DFT results

With r2SCAN+rVV10, we obtain for a surface Al atom (bonded to 3 O, and to I of the adsorbate; 0.5 Å above the adsorbate-free surface's top heavy atom) beside reacted HI (split into I (on Al) and H (on O)) on bare, unpassivated (0001) surface of the α polymorph of Al<sub>2</sub>O<sub>3</sub> (coverage 0.73 per nm²) (remark: other products may be lower) a minimum bond distance r<sub>min</sub>(Al–O) of 1.72 Å, a d<sub>max</sub>(Al–O) of 1.87 Å and a bond length between surface Al and adsorbate I of 2.52 Å.